{"formula": "amorphous InGaZnO4", "case": "Zn atom (with a share of the trapped electrons; neighbours O at 2.05, 2.16, 2.17 and 2.24 Å; nearest metal Ga at 2.58 Å; 1.93 Å from the defect) at an O vacancy (charge 0; the missing O was bonded to 2 Ga and 1 Zn; nearest metals Ga at 1.3 Å, Zn at 1.9 Å, Ga at 2.5 Å, Ga at 3.1 Å and Zn at 3.4 Å)", "xc": "r2SCAN", "remark": "a learned potential made the glass", "change in atomic-sphere s occupancy Δns (same atom, with the defect minus without)": 0.08}